First-principles data

| crystal | system | functional | remark | shortest bond from adsorbate N to surface Pd [Å] |
|---|---|---|---|---|
| NF3/Pd(111), clean surface | coverage 0.95 per nm², intact | rev-vdW-DF2 | at best metastable, as a reacted form is lower in r2SCAN+rVV10 | 2.26 |